{"formula": "gas-phase dissociative electron attachment e⁻ + AsH2(SiMe3) → AsH(SiMe3)⁻ + H", "xc": "B2GP-PLYP-D3(BJ)//ωB97X-D3(BJ)", "remark": "not checked against measurements", "thermodynamic threshold (T = 0 K) [eV]": 1.52}
{"formula": "gas-phase dissociative ionization e⁻ + Ge(OMe)2 → Ge(OMe) + OCH3⁺ (rearranged) + 2 e⁻", "xc": "CCSD(T)//ωB97X-D3(BJ)", "remark": "not checked against measurements", "thermodynamic threshold (T = 0 K) [eV]": 11.18}
{"formula": "SiCl + H⁺ + 2e⁻ channel in the electron ionization of gas-phase SiHCl", "xc": "CCSD(T)//ωB97X-D3(BJ)", "remark": "not checked against measurements", "thermodynamic threshold (T = 0 K) [eV]": 16.70}
{"formula": "gas-phase dissociative ionization e⁻ + Ir(Me-amd) → Ir⁺ + Me-amd + 2 e⁻", "case": "Me-amd: N,N'-dimethylacetamidinato", "xc": "ωB97M-V//ωB97X-D3(BJ)", "remark": "not checked against measurements; includes a large, rough spin-orbit shift; a ground state's spin is unsure", "thermodynamic threshold (T = 0 K) [eV]": 11.78}
{"formula": "gas-phase WO⁺ production via e⁻ + WO(NH2) → WO⁺ + NH2 + 2e⁻", "xc": "B2GP-PLYP-D3(BJ)//ωB97X-D3(BJ)", "remark": "not checked against measurements", "thermodynamic threshold (T = 0 K) [eV]": 11.75}
{"formula": "dissociative electron attachment to gas-phase SbOBr3 yielding Br⁻ and SbOBr2", "xc": "PBE0-D3(BJ)//ωB97X-D3(BJ)", "remark": "not checked against measurements", "thermodynamic threshold (T = 0 K) [eV]": -1.13}
{"formula": "gas-phase dissociative electron attachment e⁻ + Cu(thd) → Cu⁻ + thd", "case": "thd: 2,2,6,6-tetramethyl-3,5-heptanedionato", "xc": "B2GP-PLYP-D3(BJ)//ωB97X-D3(BJ)", "remark": "not checked against measurements", "thermodynamic threshold (T = 0 K) [eV]": 2.52}
{"formula": "gas-phase dissociative ionization e⁻ + TeH(tBu) → TeH⁺ + tBu + 2 e⁻", "xc": "CCSD(T)//ωB97X-D3(BJ)", "remark": "not checked against measurements", "thermodynamic threshold (T = 0 K) [eV]": 11.03}